When Mg2ScPb in P4/mmm is calculated with PET-OMAD-S (machine-learned potential), the lowest zone-centre optic mode frequency (negative when imaginary) is 118.9 cm^-1.
When Ra2LaBiO6 in R-3 is calculated with SOGGA, the lowest zone-centre optic mode frequency (negative when imaginary) is 17.57 cm^-1, the ε$_{∞}$ (isotropic average) is 5.056, the directionally averaged long-wavelength refractive index is 2.249 and the birefringence (n$_{e}$ − n$_{o}$) is -0.020.
When Ba$_{2}$CaAu in Amm2, No. 38 is calculated with GGA-PBEsol, the lowest zone-centre optic mode frequency (negative when imaginary) is 46.18 cm^-1.
We ran r²SCAN+D4 on MgZnSSe in P$\bar{4}$m2, No. 115 and found that its lowest zone-centre optic mode frequency (negative when imaginary) is 56.83 cm^-1, its ε$_{∞}$ (isotropic average) is 4.889, its directionally averaged long-wavelength refractive index is 2.211 and its birefringence (n$_{e}$ − n$_{o}$) is -0.032.
When WMo$_{3}$Se$_{7}$Te in P3m1, No. 156 (at 4.5 GPa) is calculated with rVV10, the lowest zone-centre optic mode frequency (negative when imaginary) is 23.08 cm^-1.
When SrCu2O3 in Pmmn (-1.5% uniaxial strain along [001], other dimensions held) is calculated with r²SCAN (remark: doubtful: the result may have an error that comes from the set-up or the analysis), the lowest zone-centre optic mode frequency (negative when imaginary) is 126.8 cm^-1.
We ran PET-OMat-S (machine-learned potential) on CuCNSe in P6$_{3}$mc, No. 186 and found that its lowest zone-centre optic mode frequency (negative when imaginary) is 29.57 cm^-1, its Tr(κ$_{L}$)/3 at 300 K is 2.963 W/(m·K), its basal-plane (⊥ c) lattice thermal conductivity at T = 300 K is 2.252 W/(m·K), its c-axis lattice thermal conductivity at 300 K is 4.385 W/(m·K) and its average lattice thermal conductivity of the isotopically pure crystal at 300 K is 2.976 W/(m·K).
We ran HSE06 on Mg$_{2}$SSe in I4$_{1}$/amd, No. 141 (at 2 GPa) and found that its lowest zone-centre optic mode frequency (negative when imaginary) is 99.02 cm^-1.
When NiSn in P63/mmc (on the lattice of PtSn) is calculated with HSE06, the lowest zone-centre optic mode frequency (negative when imaginary) is 90.14 cm^-1.
We ran HSE06 on LaCu$_{2}$Si in R$\bar{3}$m, No. 166 (in the unit cell of LaNi$_{2}$Si) and found that its lowest zone-centre optic mode frequency (negative when imaginary) is 128.5 cm^-1.
We ran MACE-MPA-0 (machine-learned potential) on AgO in P4$_{2}$/mmc, No. 131 and found that its lowest zone-centre optic mode frequency (negative when imaginary) is 91.77 cm^-1.
We ran PET-OMat-S (machine-learned potential) on Sc$_{2}$NS in P6$_{3}$/mmc, No. 194 and found that its lowest zone-centre optic mode frequency (negative when imaginary) is 124.1 cm^-1.